Calculated properties

orthorhombic Mo2NbW2 (space group Fmmm, #69), +2% [100] uniaxial strain
functional: PBE
density of states within about 0.2 eV of the Fermi level: 0.492 states/eV per atom
energy relative to the unstrained cell: 6.692 meV/atom
uniaxial stress, positive in tension: 6.801 GPa